Calculated properties

r2SCAN gives iridium silicide (IrSi2) (Fm-3m, no. 225) (+2.4% [001] uniaxial strain) a mass density of 8.997 g/cc, an average nearest-neighbor distance of 2.461 angstrom, a minimum distance from Si to its nearest neighbors of 2.461 angstrom, a d_max from Si to its first coordination shell of 2.461 angstrom and a mean transverse normal strain of -1.133 %.